First-principles data

r2SCAN+U predicts that Magnéli phase Ti<sub>6</sub>O<sub>11</sub> has a heat of formation of -3.26 eV/atom. In the lab, it shows a formation enthalpy of -5248.1 kJ/mol (298 K).
r2SCAN+rVV10 gives Si<sub>2</sub>Sb<sub>2</sub>Te (space group P3m1, trigonal) a heat of formation of 0.20 eV/atom.
r2SCAN predicts that FeWN<sub>2</sub> (space group P6<sub>3</sub>/mmc, hexagonal) has a heat of formation of -0.40 eV/atom.
r2SCAN gives LaAl<sub>4</sub>Si<sub>3</sub> (space group C2/m, monoclinic) a heat of formation of -0.19 eV/atom.
r2SCAN gives Ho2Mn2Fe2Ge2CN (space group C2/m) a heat of formation of -0.62 eV/atom.
r2SCAN gives Ca<sub>3</sub>RuInP<sub>4</sub> (space group P-4m2, tetragonal) a heat of formation of -0.93 eV/atom.
r2SCAN gives Co<sub>6</sub>Ir (space group P-3m1, trigonal) a heat of formation of 0.02 eV/atom.
r2SCAN+U predicts that TlFeO(CO3) (space group Pnma) has a heat of formation of -1.47 eV/atom.
HSE06 gives La<sub>2</sub>Re<sub>3</sub>O<sub>9</sub> (space group P6<sub>3</sub>/m, hexagonal) a heat of formation of -2.17 eV/atom.
r2SCAN predicts that BiOsO4 (space group P-1) has a heat of formation of -1.23 eV/atom.
r2SCAN+rVV10 gives Pb<sub>2</sub>InGaTe<sub>5</sub> (space group Cm, monoclinic) a heat of formation of -0.33 eV/atom.
r2SCAN predicts that TaV<sub>5</sub>C<sub>3</sub> (space group C2/m, monoclinic) has a heat of formation of -0.48 eV/atom.
r2SCAN+rVV10 gives HoMnPS (space group Pmn2<sub>1</sub>, orthorhombic) a heat of formation of -1.51 eV/atom.
r2SCAN+U gives NiOsO<sub>3</sub>(OH) (space group Pm, monoclinic) a heat of formation of -1.18 eV/atom.
r2SCAN gives Sc<sub>3</sub>WN<sub>5</sub> (space group I-4m2, tetragonal) a heat of formation of -1.39 eV/atom.
r2SCAN+rVV10 predicts that YRu<sub>3</sub>P<sub>4</sub> (space group P2<sub>1</sub>/m, monoclinic) (nonmagnetic calculation) has a heat of formation of -0.77 eV/atom.
r2SCAN+U+rVV10 predicts that AlWO<sub>2</sub>Cl<sub>4</sub> (space group C2/m, monoclinic) has a heat of formation of -1.78 eV/atom.
r2SCAN+rVV10 gives Bi<sub>2</sub>CrSbS<sub>6</sub> (space group R-3m, rhombohedral) a heat of formation of -0.34 eV/atom.
r2SCAN gives CuIn<sub>2</sub>Ge<sub>2</sub>N<sub>5</sub> (space group P1, triclinic) a heat of formation of -0.05 eV/atom.
r2SCAN+U+rVV10 gives Mo<sub>2</sub>O<sub>2</sub>BrCl<sub>5</sub> (space group Pc, monoclinic) a heat of formation of -1.22 eV/atom.
r2SCAN gives Sc2MoN4 (space group R3m) a heat of formation of -1.26 eV/atom.
r2SCAN+U gives Ba2FeCrO5 (space group Cm) a heat of formation of -2.54 eV/atom.
r2SCAN predicts that Cu2Mo2O5 (space group P-1) has a heat of formation of -1.56 eV/atom.
r2SCAN predicts that Ba<sub>2</sub>Cu<sub>2</sub>Se<sub>3</sub> (space group Pbam, orthorhombic) has a heat of formation of -1.41 eV/atom.